Calculated properties

EAM (force field) gives Pt<sub>3</sub>Ti<sub>2</sub> (space group Cmcm) a cell volume per atom of 15.9 A^3/atom.

DFT-HSE06 gives IrBaO<sub>2</sub> (space group Cmcm) (+2% biaxial strain parallel to (010)) a cell volume per atom of 17.6 A^3/atom.

DFT-r2SCAN predicts that Bi<sub>3</sub>Hg<sub>3</sub>Te<sub>5</sub>Se (space group Cm) (remark: doubtful: the cells may differ in a second way, such as a distortion that only some of them made, so their differences needn't come from the stated change) has a cell volume per atom of 31.8 A^3/atom.

EAM (force field) predicts that NiCoAu<sub>5</sub>Fe<sub>3</sub> (space group Pm) has a cell volume per atom of 14.1 A^3/atom.